DFT results

HSE predicts that rhombohedral Ti₃Te₄ (space group R3̄m, rhombohedral) has a net magnetic moment of 0.6 μB/atom.
r2SCAN+rVV10 predicts that BaNi4O7 (space group P63/m) has a net magnetic moment of 0.3 μB/atom.
r²SCAN predicts that tetragonal CuRu₉Fe₂ (space group P4/mmm, tetragonal) (remark: doubtful) has a net magnetic moment of 0.1 μB/atom.
BEEF-vdW gives cubic Cu₇Fe (space group Fm3̄m, cubic) a net magnetic moment of 0.3 μB/atom.
r²SCAN predicts that hexagonal MnZr₅Sb₃ (space group P6₃/mcm, hexagonal) (spins ferromagnetic) has a net magnetic moment of 0.3 μB/atom.
PBEsol+SOC gives orthorhombic MnSr₂CdO₅ (space group Immm, orthorhombic) (remark: not the ground state) a net magnetic moment of 0.3 μB/atom.
PBEsol+U predicts that tetragonal AgErTe₂ (space group P4̄2₁m, tetragonal) (at 4 GPa) has a net magnetic moment of 0.7 μB/atom.
HSE gives orthorhombic PdFe₅Cu₂ (space group Imm2, orthorhombic) a net magnetic moment of 1.9 μB/atom.
rev-vdW-DF2 gives trigonal MnTiTe₄ (space group P3̄m1, trigonal) (+3% biaxial strain in the (0001) plane, other dimensions held) a net magnetic moment of 0.5 μB/atom.
r²SCAN predicts that tetragonal PdRh₂Co₄Cr (space group P4̄m2, tetragonal) (on the lattice of CrIr4Rh2Pd) has a net magnetic moment of 1.5 μB/atom.
rVV10 predicts that trigonal ReMoTiSe₆ (space group P3m1, trigonal) has a net magnetic moment of 0.0 μB/atom.
GGA-PBEsol gives tetragonal Ni₃Fe (space group I4/mmm, tetragonal) a net magnetic moment of 1.1 μB/atom. In the lab, Ni3Fe (Cu3Au type, Pm-3m) shows a saturation moment per atom of 1.2 μB (0 K, ordered state).